Calculated properties

Within r²SCAN with semicore states, an In atom (bonded to 5 O at 2.11 to 2.19 Å) in amorphous In-Zn oxide (In:Zn = 1:2) (defect-free, quenched sample 1) (remark: such values missed their lab check, which had only other elements; a learned potential made the glass) is found to have a ¹¹⁵In quadrupolar coupling constant C_Q of 242 MHz.

Within r²SCAN+rVV10, single In atom on free-standing ML 1T-TiS2 with a top-bottom S vacancy pair at the shortest possible separation (remark: this method missed its lab check; includes a lasting relaxation of the sheet; the empty opening is metastable; a site away from the opening is lower) is found to have a depth of the deepest binding site below the free-atom energy (positive if bound) of 3.04 eV, an energy at the most stable site relative to bulk In of -0.39 eV and an energy of the most strongly bound site measured from the adatom state on the pristine sheet of -0.07 eV.